DFT results

r2SCAN+rVV10 run on hydroxylated α-cristobalite SiO₂(101) (single silanols, 4.9 OH/nm²), gain peak (mostly the O-H stretch of weakly hydrogen-bonded OH bonded to Si) in the infrared difference spectrum (after less before, reacting groups only, field normal to the surface, 20 cm-1 line width) of the step O-Ru(C5H5)* + HCOOH → O-Ru(O2CH)* + CpH (earlier: RuCp2 binds at O-H and loses Cp as CpH), 1.6 nm² surface cell (remark: such values missed their lab check in r2SCAN+rVV10; the product may have lower forms) finished: harmonic wavenumber = 3737 cm-1